DFT results

band alignment (HSE06, as a correction to r2SCAN) predicts that the (010) surface of Y2MgGeO6 (P21/c) (against: Si) has a CBO with respect to Si (HSE06) of 3.28 eV, an energy barrier for hole transfer from silicon calculated with the HSE06 hybrid functional of 2.30 eV and a HSE06 limiting injection barrier from Si of 2.30 eV.